Computed values

Ca1 Ge1 Sr1 (space group Pnma) | r²SCAN+rVV10 | density 3.68 g/cm³ | energy above competing phases -32 meV/atom | cohesive energy 3.48 eV/atom